Computed values

Formula, Case, Theory, Remark, Result
gas-phase reaction Si(NH2)3(NMe2) → Si(NH2)3 + NMe2, -, a collision-limit estimate on CCSD(T)//PBE0-D3(BJ), not checked against measurements, log10 of an upper bound on the high-pressure rate constant in s⁻¹ at 200 °C -25.9; log10 of an upper bound on the high-pressure rate constant in s⁻¹ at 300 °C -17.8; log10 of an upper bound on the high-pressure rate constant in s⁻¹ at 400 °C -12.2
gas-phase reaction Mn(MeCp)(CO)3 + HF → MnF(CO)3 + MeCpH, -, r2SCAN-D4//PBE0-D3(BJ), not checked against measurements; the saddle lies below the separated products; the barrier from the reactants' complex may be much higher, one-step activation enthalpy at 298 K relative to the separated reactants 136.7 kJ mol⁻¹
conversion of adsorbed cyclopentadiene to surface-bound cyclopentadienyl and atomic hydrogen on the Co/Si-terminated (110) face of CoSi2, -, optB88-vdW//rev-vdW-DF2, the same calculation in rev-vdW-DF2 missed its lab check, "ETS − EIS, with the adsorbed reactant as initial state 0.90 eV; apparent activation energy relative to the gas-phase reactant -0.61 eV"
B4 ZnO, "hydrogen-nitrogen pair (H_i–N_O), lowest-energy structure taken separately for each charge", DD-r2SCAN, not checked against measurements, "lowest eigenvalue of the elastic dipole tensor in charge state 0 (positive for lattice expansion) -0.2 eV; second-largest principal component of the elastic dipole tensor for charge state 0 (positive if the defect expands the lattice) 4.1 eV; P1 in the 0 charge state (elastic dipole principal values ordered P1 ≥ P2 ≥ P3, positive for dilatation of the crystal) 4.7 eV"